Simulation summary

We ran PBEsol+U on La₄HfTi₂O₁₂ (lanthanum hafnium titanium oxide) (#148) (remark: doubtful: it includes the strain energy of another functional's geometry) and found that its E_mix (ref. La₄Ti₃O₁₂ and La₄Hf₃O₁₂, both R-3) is 9.197 meV atom⁻¹.